Computed values

| formula | case | functional | remark | ¹¹⁵In NMR quadrupolar coupling parameter C_Q [MHz] |
|---|---|---|---|---|
| InGaZnO4 (amorphous, low density, 5.24 g/cm³) | In atom (bonded to 6 O; 3.33 Å from the defect) at an O vacancy holding one H (charge -1; as H on metal; the missing O was bonded to 2 Ga and 1 Zn; nearest metals Zn at 1.5 Å, Ga at 1.7 Å, Ga at 2.1 Å, In at 3.3 Å and In at 3.8 Å) | LAK on r²SCAN geometries | such values missed their lab check, which had only other elements; a learned potential made the glass; metals trap two of the electrons, and in HSE06 such forms are almost never as stable as charge +1 | -275 |